At the ωB97M-V//ωB97X-D3(BJ) level, gaseous SnH3(NHMe) (name: trihydrido(methylamido)tin) shows a change in the cation's energy on relaxing from the neutral's geometry of -0.70 eV.
At the ωB97M-V//ωB97X-D3(BJ) level, gaseous WCl5(NHMe) (name: pentachloro(methylamido)tungsten) (remark: the ion is at best metastable) shows a change in the cation's energy on relaxing from the neutral's geometry of -1.03 eV.